Simulation summary

Task: estimate the DFT (r2SCAN) result for PbHf6Ta2Sb4S24 in P-31m.
Answer: mean atomic volume 26.6 Å^3/atom

Task: estimate the DFT (r2SCAN) result for BaKLaO5Si in Ima2, orthorhombic.
Answer: compression modulus 88 GPa

Task: estimate the DFT (r2SCAN) result for BiCdO6Sb in P312, trigonal.
Answer: shallow-donor binding energy in the hydrogenic effective-mass approximation 26.97 meV, effective donor Bohr radius a_D 22.6 Å and effective static dielectric constant seen by a point charge 11.8

Task: estimate the DFT (r2SCAN) result for a (101) slab of BCZr4 in Imma, orthorhombic.
Answer: surface energy σ 1.96 J/m2

Task: estimate the DFT (LDA) result for LaNiSi2 in Cmcm, orthorhombic.
Answer: shear modulus of elasticity 75 GPa and Young's modulus of elasticity 188 GPa

Task: estimate the r²SCAN+rVV10 result for MgTe in P3m1, trigonal.
Answer: formation energy -0.99 eV/atom
In experiments on MgTe (wurtzite, P63mc), the formation enthalpy is -209.2 kJ/mol (298 K).

Task: estimate the DFT (r2SCAN) result for a (12-1) slab of AlAsBBiO6 in P1, triclinic.
Answer: surface energy σ 0.64 J/m2

Task: estimate the r²SCAN+rVV10 result for Rh3SbTe2 in P63/mmc.
Answer: D_calc 8.86 g cm⁻³, E_compound − E_competing phases 216 meV/atom, cohesive energy (E_coh) 4.44 eV/atom and DOS at the Fermi level 0.50 per eV per atom

Task: estimate the r²SCAN+rVV10 result for BaIn2Se2 in R-3m.
Answer: formation energy -1.16 eV/atom

Q: What does DFT (r2SCAN) give for a (410) slab of CoFeSi2 in P21, monoclinic?
A: The surface energy σ is 2.22 J/m2.

Q: What does the study of adsorption in HSE06 (starting from r²SCAN's structures) give for a (02-21) slab of GaN3Ni12Zn3 in R-3m, rhombohedral?
A: The HSE06 adsorption energy of N is -1.36 eV, the HSE06 adsorption energy of O is -0.45 eV and the nitrogen adsorption energy minus oxygen adsorption energy with the HSE06 hybrid functional is -0.91 eV.

Q: What does hybrid DFT (HSE06) give for Al2Te3 in P-3m1, trigonal?
A: The theoretical E_g (direct) is 1.75 eV.
Experiment gives Al2Te3 (hexagonal, P63mc) a band gap of 2.2 eV.